DFT results

the RhMg4LiF12 (100) surface (space group I41md) was studied in r²SCAN, where its energy of adsorption of CO using the density functional chosen for this attempt equals -2.41 eV and its bond length of adsorbed CO equals 1.127 Å. Within r²SCAN, the AlLuF6 (01-12) surface (space group R-3) is found to have an energy of adsorption of CO using the density functional chosen for this attempt of -0.40 eV.